BiSbO3 [P21] by r2SCAN (remark: doubtful: it includes the strain energy of another functional's geometry) -> E_mix (ref. Bi2O3 and Sb2O3, both P21/c) -7.790 meV per atom